First-principles data

* PdAl₈ [I4/mmm]: BLYP (remark: doubtful) D(E) averaged from about 0.2 eV below to about 0.2 eV above EF 0.407 states/eV per atom
* H₂GaCl₅ [P1]: SevenNet-l3i5+D3(BJ) (machine-learned potential) shear modulus (VRH average) 3.78 GPa, polycrystalline Young's modulus (Hill) 9.35 GPa, Poisson's ratio (Voigt–Reuss–Hill average) 0.235
* In₃AlNAs₃ [P3m1], -1.2% (0001) biaxial strain: HSE06 hybrid DFT theoretical E_gap 0.0 eV
* LiCu3 [Pm-3m]: PET-MAD-S 1.6 (machine-learned potential) longitudinal wave velocity of the polycrystalline aggregate 4.600 km/s, vt (polycrystal) 2.315 km/s, θD from elastic constants 341.9 K